First-principles data

Formula & Symmetry & Method & Result \\
\hline
ScHgKBr$_6$ & P$\bar{3}$1c, #163 & r²SCAN+rVV10 & band centre from the valence band top (filled shells, Br 4p) -1.43 eV \\
ScAuSrTe$_3$ & Cmcm, #63 & r²SCAN+rVV10 & mean Bader basin volume (Sr) 20.1 Å³; mean Bader basin volume (Au) 24.9 Å³; mean Bader basin volume (Sc) 12.1 Å³; mean Bader basin volume (Te) 38.0 Å³ \\
MnSrBaSe$_3$ & Cmcm, #63 & r²SCAN+rVV10 & magnetic moment 0.0 μB per atom \\
Y6Ni2Ru & Immm & r2SCAN & formation energy -0.3 eV per atom \\
Bi$_2$Na$_2$K$_3$Rb & P3m1, #156 & r²SCAN+rVV10 & formation energy -0.5 eV per atom \\
Hf6CrTe2 & P-62m & r2SCAN & mean Bader charge (Hf) 0.82 e; mean Bader charge (Cr) -1.53 e; mean Bader charge (Te) -1.70 e \\
Co$_{21}$Nd$_5$B$_4$ & P6/mmm, #191 & r2SCAN & field gradient Vzz (B) -0.41 ×10²¹ V/m²; field gradient's asymmetry (B) 0.12; quadrupole coupling size (B) 0.400 MHz; highest NQR line (B) 0.200 MHz \\
La10Ge4N3 & I4/mmm & r2SCAN & nearest neighbours (La–N) 2.49 Å; nearest neighbours (La–Ge) 3.11 Å \\
InTaO4 & Cmmm & HSE06 & calculated least direct gap 4.14 eV; calculated band gap with spin-orbit coupling 4.15 eV; calculated least direct gap with spin-orbit coupling 4.15 eV \\
IrNaK$_2$Cl$_6$ & I4/m, #87 & r²SCAN+rVV10 & electron mass (in the ab plane) 1.4 m_e; electron mass (along c) 0.78 m_e \\
Sn$_6$Au$_2$Co & P2$_1$/c, #14 & r2SCAN & states at the Fermi level per eV per atom of its element (Co 3d) 0.94; states at the Fermi level per eV per atom of its element (Au 5d) 0.10; states at the Fermi level per eV per atom of its element (Sn 5s) 0.086; states at the Fermi level per eV per atom of its element (Sn 5p) 0.38 \\
Ca$_3$As$_2$ & P$\bar{3}$m1, #164 & r²SCAN with spin–orbit coupling & valence spin splitting 0.00 meV; valence spin splitting coefficient α 0.00 eV Å; conduction spin splitting 0.00 meV; conduction spin splitting coefficient α 0.00 eV Å \\